When Mo2 Re1 S8 W1 (P$\bar{6}$m2) is calculated with PBE+D3(BJ), the electronic density of states near the Fermi level (within about 0.4 eV) is 0.252 states/eV per atom. We ran optB88-vdW on B4 La2 Pt3 Ru3 (P6/mmm) (ε$_{biax}$ = -2% in the (10$\bar{1}$0) plane) and found that its electronic density of states near the Fermi level (within about 0.4 eV) is 0.434 states/eV per atom. When Ru1 Si1 Ti1 (Pnma) is calculated with WC, the electronic density of states near the Fermi level (within about 0.4 eV) is 0.596 states/eV per atom. When RuIrCo (P3m1) (+2% uniaxial strain along [11-20], other dimensions held) is calculated with PBEsol, the electronic density of states near the Fermi level (within about 0.4 eV) is 1.225 states/eV per atom, the maximum local spin moment is 1.405 Bohr magnetons, the total energy per atom referenced to zero strain is 9.435 meV per atom and the σ (uniaxial, tension positive) is 11.22 GPa. When Co1 Pt1 (P6$_3$/mmc) (spin-paired calculation) is calculated with WC, the electronic density of states near the Fermi level (within about 0.4 eV) is 2.269 states/eV per atom. When Al6 Nb4 Si3 Zn3 (Pmm2) is calculated with LDA, the electronic density of states near the Fermi level (within about 0.4 eV) is 0.277 states/eV per atom. We ran r2SCAN+rVV10 on Fe6 Pb2 Si3 Sn1 (P3m1) (lattice fixed to that of Fe$_6$SnGe$_2$Si$_3$) and found that its electronic density of states near the Fermi level (within about 0.4 eV) is 0.623 states/eV per atom, its spin polarization near E$_F$ is -22.76 % and its maximum local spin moment is 1.868 Bohr magnetons. We ran RPBE on B2 MnZn and found that its electronic density of states near the Fermi level (within about 0.4 eV) is 0.551 states/eV per atom and its maximum local spin moment is 3.732 Bohr magnetons. As measured, Mn0.50Zn0.50 (alloy, β1, CsCl type, Pm-3m) has an ordered moment of 3.4 μB (for Mn, canted, total Mn moment, neutron diffraction). We ran PBE on Li4Fe4As3Bi (P4mm) (-2.4% uniaxial strain along [001]) and found that its electronic density of states near the Fermi level (within about 0.4 eV) is 0.638 states/eV per atom, its spin polarization near E$_F$ is -30.96 % and its maximum local spin moment is 0.388 Bohr magnetons. We ran PBE on Mo2 S8 Ta1 W1 (Pmm2) (+3.6% strain along [100], no Poisson relaxation) and found that its electronic density of states near the Fermi level (within about 0.4 eV) is 0.213 states/eV per atom. When Hf5 N6 Zr1 (P2/m) (ε$_{biax}$ = +1% in the (001) plane) is calculated with PBEsol, the electronic density of states near the Fermi level (within about 0.4 eV) is 0.285 states/eV per atom, the total energy per atom referenced to zero strain is 3.424 meV per atom and the average in-plane stress (σ$_{xx}$ + σ$_{yy}$)/2 (tensile > 0) is 4.888 GPa. We ran LAK on O7 Pb3 Ru2 (I4/mmm) and found that its electronic density of states near the Fermi level (within about 0.4 eV) is 0.259 states/eV per atom and its spin polarization near E$_F$ is -69.20 %.